First-principles data

Compound, Space group, System, Theory, Remark, Result, measured
Sm₂O₂Te (101), "I4/mmm, tetragonal", 7.5 Å thick, DFT (PBEsol), -, surface energy 0.82 J/m2, -
Nb₃S₄ (0001), "P6₃/m, hexagonal", 6.7 Å thick, DFT (PBEsol), -, work function 4.43 eV, -
hexagonal TaSi₂ (0001), -, 8.7 Å thick, PET-OMat-S (machine-learned potential), -, surface energy 1.96 J/m2, -
SnSiO₄, "P4̄2₁m, tetragonal", "neutral V_Si, 24-atom host supercell, chemical potentials taken from the elemental phases", PBE+D3(BJ), doubtful: it includes the strain energy of another functional's geometry, formation energy 13.03 eV, -
GaBAs₂, "R3m, rhombohedral", "Cd_Ga, on 1 of 7 sublattice sites", DFT (PBEsol), -, lattice constant a 3.670 Å; lattice constant c 18.79 Å, -
zinc-blende BP, F-43m, "(110) surface, 6.4 Å film", HSE06 hybrid DFT, -, calculated band gap 1.43 eV, "bulk BP (zincblende, F-43m): band gap = 2.1 eV (300 K)"
Zr₂CS MAX phase, -, "N_C, on 1 of 8 sublattice sites", DFT (PBEsol), -, density of states within about 0.4 eV of the Fermi level 0.267 states/eV per atom, -
ferroelectric orthorhombic ZrO₂ (010), -, 15.3 Å thick, DFT (PBE), -, ionization potential 7.00 eV, -